Within r2SCAN+rVV10, the etch step *ZnF + HCl(g) → *ZnF-Cl + H (on 1 F), where Cl is shared with Zn (HCl splitting its H-Cl bond) on fluorinated wurtzite ZnO (0001) surface carrying 5.6 bridging F atoms per nm² (initial-state d(Zn–O) = 1.93, 1.93, 1.94 Å, d(Zn–F) = 2.07 Å, 1.08 nm² surface cell) (remark: the polar slab has an unscreened field) is found to have a ZPE correction to the reaction energy (separated reactants → product) of 0.12 eV.
A free-standing 0.73 nm thick (001) film of ZrSi2 (space group Cmcm) (4 atomic layers, 300 K, current along [1-10]) was studied in RPBE on rescaled r2SCAN geometries (remark: not checked against measurements), where its G_ball/W equals 4.46 G₀/nm, its conductance per unit cross-section in the ballistic limit equals 0.469 ×10¹⁵ S/m², its ratio of ballistic conductance per cross-sectional area to that of the bulk equals 2.02 and its electrical conductivity normalized to the bulk value for the same constant relaxation time equals 2.43.
Within RPBE, a single Zr adatom at an A step (with a square microfacet) of Os(0001) (remark: the same calculation in r2SCAN+rVV10 missed its lab check on metal adatoms) is found to have an adsorption energy at the base of the step, with respect to an isolated atom (negative means binding) of -7.782 eV.
Within TASK on r2SCAN geometries, GaSb:Sn (F-43m, [Sn] = 1.1×10²¹ cm⁻³, 6.25% of the Ga sublattice) (without spin-orbit coupling, r2SCAN+rVV10 cell size and shape kept as before doping, periodically spaced neutral dopants) (remark: not checked against measurements) is found to have a band velocity at the Fermi surface normalized to the undoped band's (corrected for the dopant array's band folding) of 1.01, a Bloch spectral weight of the unfolded band at the Fermi level EF of 71 %, a relative Sn weight in the band's Fermi-surface states of 11 % and a replaced-atom character of the undoped band at the Fermi surface of 2.9 %.
Within r2SCAN+rVV10, AlN(0001) carrying 0.75 F per outermost Al atom, with 1.0 N/nm² each replaced by 3 F (1.00 nm² slab cell) (remark: a rebuilt layer, which a real surface needn't reach; the polar slab has an unscreened field) is found to have a change in vacuum level on surface modification, aligned to the potential in the slab interior of 0.50 eV.
Within r2SCAN+rVV10, the etch step CHF3(g) → CF2 (near the surface, with no covalent bond to it) + F (on 1 Ti) + H (on 1 O), with the surface's Ti-O parted (CHF3 breaking its C-F bond) on bare anatase TiO2(001) (1.28 nm² cell) (remark: other bonds change too; the saddle covers only a later part of the step; the surface is metastable, as it has a lower form) is found to have a net Bader charge on the reacting Ti atom at the saddle point of 2.33 e, a net Bader charge on the reacting O atom at the saddle point of -1.07 e, a net Bader charge on the reacting C atom at the saddle point of 1.46 e and a net Bader charge on the reacting F atom at the saddle point of -0.65 e.
A surface Zr atom (bonded to 6 O, and to C of the adsorbate; 0.8 Å below the adsorbate-free surface's top heavy atom) beside intact adsorbed InMe3 on ZrO2(-111) (monoclinic, clean surface) (surface concentration Γ = 0.75 nm⁻²) was studied in PBEsol ΔSCF on r2SCAN+rVV10 geometries (remark: its lab check passed, but had no case like this; its calibration, in a metal, may not carry over; less sure for a transition metal in a compound), where its BE(Zr 3d5/2) relative to E_vac of the surface prior to adsorption (single-line experimental calibration) equals 186.45 eV.
He_{i} migration in tungsten mononitride (space group Pm-3m) was studied in r2SCAN + harmonic transition-state theory (remark: not checked against measurements; one saddle of the network is mostly a move of host atoms, with an assumed prefactor; a lower path may have been missed), where its log10 of the diffusion coefficient in m²/s at 100 °C equals -75.6, its log10 of the diffusion coefficient in m²/s at 400 °C equals -44.4, its log10 of the diffusion coefficient in m²/s at 800 °C equals -29.9, its effective activation energy of diffusivity, −kB d(ln D)/d(1/T), at 400 °C equals 5.19 eV and its log10 of the diffusion pre-exponential factor D0 (m²/s) at 400 °C equals -5.5.